Calculated properties

RbBF₄ (space group P4₂/nmc) by HSE => calculated band gap Eg 10.09 eV